Computed values

CCSD(T)//ωB97X-D3(BJ) gives gaseous In(allyl)Me2 (name: (allyl)dimethylindium) (remark: not checked against measurements) an adiabatic electron affinity of 0.51 eV and a negative-ion vertical detachment energy of 1.16 eV. ωB97M-V//ωB97X-D3(BJ) gives gaseous Y(OAc)3 (name: tris(acetato)yttrium) (remark: not checked against measurements; the ion is at best metastable) an adiabatic electron affinity of -0.34 eV and a negative-ion vertical detachment energy of 0.44 eV. B2GP-PLYP-D3(BJ)//ωB97X-D3(BJ) predicts that gaseous Cr(CO)6 (name: hexacarbonylchromium) (remark: this method's mean absolute error is over its lab check's limit; spin-contaminated) has an adiabatic electron affinity of 0.13 eV. PBE0-D3(BJ)//ωB97X-D3(BJ) predicts that gaseous CoCp(NCMe) (name: (acetonitrile)(cyclopentadienyl)cobalt) (remark: not checked against measurements; a ground state's spin is unsure; the ion may have a lower form) has an adiabatic electron affinity of 0.80 eV.